α-In2Se3-type Al2Se2Te QL, atomic order Se-Al-Te-Al-Se (bottom first) (relaxed from a polar start, tetrahedral metal below and octahedral metal above) was studied in r²SCAN+rVV10 (remark: not checked against measurements; another form is lower than the polar one), where its thickness d (outermost atomic plane to outermost atomic plane) equals 6.55 angstrom, its height of the middle anion above the metals' mean equals 0.376 angstrom, its 2D electric polarization along the upward surface normal equals -15.14 pC/m and its electrostatic potential step ΔV (upper minus lower vacuum) equals -1.710 V.
Within LDA + Landauer transport, Mn substituting for Co at the Σ9 (221)[1-10] symmetric tilt grain boundary of fluorite CoSi2 (solute coverage of 2.36 nm⁻²) (remark: the same calculation in r2SCAN missed its lab check on pure metals' clean boundaries; a lower, rearranged form isn't counted; what a magnetic solute adds depends strongly on the functional; the functionals differ on the solute's moment; may not be converged) is found to have a spin-up RA product of 3.33 fΩ m² and a spin-down RA product of 2.83 fΩ m².
Within ωB97M-V/SMD//B3LYP-D4, Si–N bond scission by aqueous HF/H3PO4 in the SiN_x model cluster Si(NHSiH3)(OH)2-NHSiH3 (with 3 extra waters treated explicitly, 1 mol L⁻¹ preassembled etchant, via an associative path other than the lowest path identified) (remark: this method missed its lab check; ωB97M-V's Si-N barriers are far below those from measured etch rates) is found to have a largest free energy barrier at 25 °C measured from the reactants or any preceding minimum of 40.0 kJ/mol.
Within PBE0-D3(BJ)/SMD//B3LYP-D4, the aqueous HF + HCl etch step that breaks the Si-O bond of the SiO2 model cluster Si(OSiH3)(OH)2-OH (3 more waters included explicitly, 1 mol dm⁻³ etchant with its components already associated, proceeds associatively) (remark: this method missed its lab check) is found to have a largest free energy barrier at 25 °C measured from the reactants or any preceding minimum of 60.6 kJ/mol and a log10 of the reaction rate per bond in 1/s from the Eyring equation at 25 °C with the preassociated etchant complex at 1 M of 2.2.
Within PBEsol, the band of the Si-N stretch of NH2 bonded to Mo and Si (one mode per cell) at the reacting site after the step Mo(CO)6 → Mo(CO)5* + CO on (0001) surface of β-Si3N4 bearing 6.0 NH2 and 6.0 NH per square nanometer (cell area 1.5 nm²) (remark: the product may have lower forms) is found to have a ⟨d⟩ of the stretching bonds of 1.778 angstrom.
An O atom (bonded to 3 In and 1 Zn; to 2 In and 2 Zn without the defect; 2.63 Å from the defect) at interstitial H (charge -1; as H on metal; nearest metals Zn at 1.9 Å, In at 1.9 Å, Zn at 1.9 Å, Zn at 3.2 Å and Zn at 3.2 Å) in amorphous In-Zn oxide (In:Zn = 1:2) was studied in r2SCAN (remark: not checked against measurements; a learned potential made the glass; usually not the lowest form at this charge; includes a lasting rearrangement of the glass; without the cell's charged background, about 0.2 eV higher per unit of positive charge; with the core hole its sign may differ), where its initial-state oxygen 1s core-electron binding energy minus its mean value in the film without defects equals -0.30 eV and its initial-state contribution to the O 1s binding energy shift, referenced to the same atom with no defect present equals -0.34 eV.
Within harmonic transition-state theory on r²SCAN+rVV10//rev-vdW-DF2, the reaction CH3OH* + O* → CH3O* + OH* on Ru(0001) precovered with 5.9 O per nm² (1.02 nm² cell) (remark: the same calculation in rev-vdW-DF2 missed its lab check on clean surfaces' barriers) is found to have a lg(kf/s⁻¹) at 200 °C, site-normalised, unit coverages of 9.9, a lg(kf/s⁻¹) at 300 °C, site-normalised, unit coverages of 10.3, a lg(kf/s⁻¹) at 400 °C, site-normalised, unit coverages of 10.7 and a common logarithm of the rate constant of the back reaction in s⁻¹ per site, at 300 °C and unit coverages of 12.7.
Within r2SCAN, Al on Hf's site next to Si on Hf's site in HfO2 (Pca21) (charge -1, C1 symmetry, local vibrational mode: the 2nd highest of 3, mainly a stretch of O-Si) is found to have a squared amplitude of the normalised mass-weighted eigenvector on one O atom at a distance of 1.66 Å from the defect Si of 0.56, a squared amplitude of the normalised mass-weighted eigenvector on one O atom at a distance of 1.64 Å from the defect Si of 0.19, a KE(defect Si)/KE(mode) of 0.16 and a squared amplitude of the normalised mass-weighted eigenvector on one O atom at a distance of 1.68 Å from the defect Si of 0.03.
the transition state for diffusion of H into the ferromagnetic Co(0001) surface (14.7 at./nm² of adsorbed H (7 per simulation cell), path linking the weakest-bound atom's most stable surface and subsurface (to 2.15 Å depth) sites, others as surface spectators) was studied in rev-vdW-DF2 (remark: the saddle leads to a state with another adatom moved), where its largest shift in a host atom's position caused by all hydrogen atoms in the cell equals 0.14 angstrom and its substrate deformation energy per supercell caused by all its H atoms equals 0.29 eV.
Within rev-vdW-DF2, the reaction HCHO* → CH2* + O* on Ir(100) is found to have a breaking C-O bond distance at the TS of 2.10 angstrom, a TS imaginary mode frequency with a frozen slab (absolute value) of 328 cm^-1, a Q_ads^TS (Bader, net) of -0.70 e and a ZPE(TS) − ZPE(reactant state) of 0.00 eV.
Ga-site Ba (Ba_Ga) in ZnInGaO4 (R3m) (chemical potentials referenced to the elemental phases) was studied in HSE06 (remark: not checked against measurements), where its defect formation energy ΔHD,q (q = +1, EF = EV) equals 2.90 eV.
A Ge atom (bonded to 1 P at 2.40 Å and 3 Ge at 2.44 to 2.47 Å; bonded to the added P; 1.9 Å into the Ge from the interface) at a Ge dangling bond (backed by two Ge and one O) with P in place of the Ge (charge 0; 0.3 Å into the Ge from the interface) in a stack of HfO2/Ge(001) interface was studied in HSE06 ΔSCF (remark: atoms' shifts narrowly missed their lab check; one small model of the interface; includes a wider rearrangement of the stack), where its Ge 2p core-level shift relative to the mean binding energy inside defect-free Ge equals -0.06 eV.
Within ωB97M-V/SMD//B3LYP-D4, the aqueous cleavage of the Si-O bond of SiF-O at a corner of the prism Si6O9, on the edge between its two triangles, whose other corners bear H (a cluster model of SiO2) by HF2⁻ (3 further explicit waters, etchant at 1 mol/L, associative path) (remark: this method missed its lab check) is found to have an in vacuo electronic energy contribution to the free energy of activation at 25 °C of -78.2 kJ/mol, an implicit solvation term in ΔG‡ (25 °C) of 49.6 kJ/mol, a zero-point vibrational energy (ZPVE) contribution to the Gibbs energy of activation at 25 °C of 9.4 kJ/mol, a thermal enthalpy contribution to the Gibbs free energy of activation at 25 °C of 2.2 kJ/mol and an entropy term (-TΔS) of the free energy barrier at 25 °C of 52.2 kJ/mol.
Within G0W0@ωB97X-D3(BJ)//ωB97X-D3(BJ), gaseous tBuI (name: tert-butyl iodide) is found to have an ionisation energy of occupied level 7, counted from the highest, degenerate levels grouped of 15.8 eV and an ionisation energy of occupied level 8, counted from the highest, degenerate levels grouped of 18.2 eV.
Within HSE06, Sn on Sb's site in Al4Sb3As (P-43m) (an ordered alloy) (remark: spin-orbit coupling matters here, and is left out; not converged with the cell's size; a charge may not be stable; not checked against measurements) is found to have a (+/0) charge transition level above the VBM of 0.01 eV and a (+/0) charge transition level below the CBM of 1.41 eV.
A surface Zn atom (bonded to 4 O, and to O of the adsorbate; 1.3 Å below the adsorbate-free surface's top heavy atom) beside reacted hexafluoroacetylacetone (enol) (split into C5HF6O2 (on Zn) and H (on O)) on wurtzite ZnO(10-10) hydroxylated to 3.0 terminal and 3.0 bridging OH plus 3.0 adsorbed H2O per nm² (adsorbed at a surface density of 0.75 × 10¹⁴ per cm²) was studied in HSE06 ΔSCF on r²SCAN+rVV10 geometries (remark: its lab check passed, but had no case like this; other products may be lower), where its Zn 2p3/2 BE shift from the substrate signal equals 0.36 eV.
the reaction Cu(hfac)(vtms)* → Cu(hfac)* + vtms* on Al-terminated θ-CuAl2(001) precovered with 13.7 H per nm² (1.83 nm² cell, hfac: hexafluoroacetylacetonate, vtms: vinyltrimethylsilane, SiC5H12) was studied in rev-vdW-DF2 (remark: this method missed its lab check on clean surfaces' barriers; the barrier may be far too high, as the path may not begin at the reactant's lowest pose; the saddle has no imaginary mode on a rigid slab; the surface itself rearranges; the layer rearranges into a higher form than its reference, and a lower one may exist; may include a further rebuilding of the surface; further bonds break past the saddle), where its apparent activation barrier, referenced to the gas-phase reactant equals -1.34 eV.
Within PBEsol, Cl substituting for Si at the coincidence interface of Si-terminated NiSi2(111) with O-terminated α-quartz SiO2(0001) (one solute atom per 0.88 nm², matched at 7:4 surface cells, rotated by 19.1°, SiO2 strained by 2.4% and 2.4%) (remark: the same calculation in r2SCAN missed its lab check; an idealized interface, with no sites tried inside the SiO2; the partner has distorted; the conductor would break within itself first; the bare oxygen-rich face may have a lower form) is found to have a Rice-Wang change in work of separation per solute atom, solute on the NiSi2 fracture surface (negative if embrittling) of -1.72 eV.
Within DD-RSH-CAM, P on Al's site in MgAl2O4 spinel (Fd-3m) (remark: the host's gap may be too wide) is found to have a (2+/0) charge transition level above the VBM of 6.10 eV and a (2+/0) charge transition level below the CBM of 3.13 eV.
The Si PKA in SiO2 (α-quartz structure, PKA coordinated by 4 O, 180-atom supercell, T = 0 K, recoil direction ~3° from [11-20] and 56° from the direction to a bonded neighbor, impact parameter 0.3 Å to the Si atom 4.9 Å ahead, single trajectory at a PKA energy of 35.7 eV) was studied in r2SCAN (remark: not checked against measurements), where its excess potential energy ΔE_pot over the pristine lattice at the trajectory's highest-energy snapshot equals 28.54 eV.
the reaction Hf(MeCp)2(NH3)* → Hf(MeCp)2(NH2)* + H* on Hf/N-terminated HfN(100) was studied in optB88-vdW//rev-vdW-DF2 (remark: this method puts whole depositions too far uphill), where its reaction energy E_rxn, non-interacting separate adsorbates equals -2.16 eV.
a single copper adatom on a bare GaAs(110) surface was studied in transition-state theory on rev-vdW-DF2 with r²SCAN+rVV10's prefactor (remark: the same calculation in r2SCAN+rVV10 missed its lab check on barriers; the adatom is metastable, as it's lower once it enters or rearranges the surface; the prefactor is assumed, and may be tenfold off), where its rate constant k_hop(25 °C) per path, second easiest direction equals 950000 s⁻¹, its rate constant k_hop(100 °C) per path, second easiest direction equals 1.8e+07 s⁻¹, its rate constant k_hop(250 °C) per path, second easiest direction equals 5.3e+08 s⁻¹ and its rate constant k_hop(400 °C) per path, second easiest direction equals 3.5e+09 s⁻¹.
An O atom (bonded to 4 Zn; 3.57 Å from the defect) at an O vacancy (charge +2; the missing O was bonded to 1 In and 2 Zn; nearest metals In at 2.1 Å, Zn at 2.3 Å, Zn at 2.4 Å, Zn at 3.1 Å and Zn at 3.1 Å) in amorphous In-Zn-O with In:Zn = 1:5 was studied in LAK on r²SCAN geometries (remark: such values missed their lab check; a learned potential made the glass), where its ¹⁷O quadrupole coupling C_Q (eQV_zz/h) equals -2.43 MHz.
An ordered monolayer of the amine C8H19N (R-NH2 → RNH2*, R = octyl) on bare Cu(110) (3.72 molecules per nm², 1 per cell) was studied in r²SCAN+rVV10 on rev-vdW-DF2 geometries (remark: not checked against measurements; a thicker slab binds a little more weakly), where its monolayer formation energy per molecule from the uncoated substrate and the vapor (negative values favorable) equals -1.62 eV.
Within PBE0-D3(BJ)/SMD//B3LYP-D4, the aqueous cleavage of the Hf-O bond of Hf(OH)3-OY(OH)2(H2O) (a cluster model of doped or mixed HfO2) by HF2⁻ (3 further explicit waters, etchant at 1 mol/L, a path on which the metal first binds the new group) (remark: this method missed its lab check; the change with temperature is unreliable; the metal has fewer neighbors than in many solids, so may react far more easily than its film; the metal may hold too few waters; ωB97M-V's barriers on metals are below measured ones; forms with a further bridge, which can be much lower, were left out) is found to have a log10 of the pseudo-first-order Eyring rate constant per bond in s⁻¹ at 80 °C and 1 mol/L etchant of 2.1.
Within r2SCAN, an O atom (bonded to 1 In, 1 Ga and 1 Zn; 3.50 Å from the defect) at an O vacancy holding one H (charge -1; as H on metal; the missing O was bonded to 2 In and 2 Zn; nearest metals Zn at 1.7 Å, Zn at 1.9 Å, In at 2.4 Å, Zn at 2.5 Å and Ga at 3.2 Å) in amorphous In-Ga-Zn-O (In:Ga:Zn = 3:1:1) (remark: such values missed their lab check; a learned potential made the glass; it may ionize in a larger cell; metals trap two of the electrons, and in HSE06 such forms are almost never as stable as charge +1; includes a lasting rearrangement of the glass) is found to have a ¹⁷O quadrupole coupling C_Q (eQV_zz/h) of 4.42 MHz and an EFG asymmetry parameter η of 0.31.
Within rev-vdW-DF2, an ordered monolayer of the sulfonic acid C10H5F17O3S (R-SO3H → RSO3* + H*, R = 1H,1H,2H,2H-perfluorodecyl, H* on a surface anion) on uncovered (110) surface of GeO2 with the rutile structure (2-molecule cell, 2.24 molecules/nm²) (remark: sensitive to the slab's thickness) is found to have a number of gauche torsions along the tails, Ng of 1 per cell, an average number of bonds anchoring the adsorbate to the surface of 2 per molecule and an average adsorbate–substrate bond length d(O–Ge) of 2.04 angstrom.
Within rev-vdW-DF2, decomposition of adsorbed MoO(CH2CHCH2) to adsorbed MoO and adsorbed CH2CHCH2 on the Mo(111) surface (remark: this method puts whole depositions too far uphill) is found to have a reaction energy E_rxn, non-interacting separate adsorbates of 0.24 eV.
Within r2SCAN, Co_Al at the Σ3 (112)[1-10] STGB in CsCl-type IrAl (ground-state solute position, one solute per 0.88 nm² of boundary) is found to have a shortest Co–Al interatomic distance involving the solute of 2.44 angstrom, a shortest Co–Ir interatomic distance involving the solute of 2.61 angstrom, an atoms-in-molecules (AIM) charge of the Co solute atom of 0.22 e, an atomic magnetic moment of the Co solute, Hirshfeld partitioning of 1.84 Bohr magnetons and a V_Voronoi of the Co solute of 14.1 Å3.
Within DD-r²SCAN, Sb on N's site in wurtzite AlN (P63mc) (net spin 2 μB at charge +2 and 1 μB at charge +1) (remark: the spin is unsure; such values missed their lab check) is found to have an E_rel (q = +2, from the q = +1 geometry) of 0.66 eV, a Huang–Rhys factor in charge state +2, starting from the geometry of charge state +1 of 12, an effective vibrational energy ħΩ of the charge +2 state along the +2/+1 configuration coordinate of 47 meV, an E_rel (q = +1, from the q = +2 geometry) of 0.71 eV, a Huang–Rhys factor in charge state +1, starting from the geometry of charge state +2 of 12 and an effective vibrational energy ħΩ of the charge +1 state along the +2/+1 configuration coordinate of 49 meV.
InP (F-43m) with As on 6.25% of the P sites (1.2×10²¹ cm⁻³) (periodic array of neutral dopants, at the undoped r2SCAN+rVV10 lattice, no spin-orbit coupling) was studied in LAK on r²SCAN geometries (remark: the same calculation in HSE06 missed its lab check), where its computed bandgap shift upon doping, measured between the host-like band edges equals -0.032 eV.
Within r²SCAN on HSE06 geometries, Hf-site Cr (Cr_Hf) in HfZrO4 (Pc) (polar orthorhombic phase, Hf and Zr in alternate (001) planes, charge -2, spin 2, about C1 symmetry, nucleus: O with 2 Zr at 1.95 to 2.05 Å and 1 Cr at 2.28 Å, 2.28 Å from the atom with the most spin) is found to have an eQV_zz/h at the ¹⁷O nucleus of 0.96 MHz and a N↑ − N↓ in the atom's Voronoi cell of 0.052 electrons.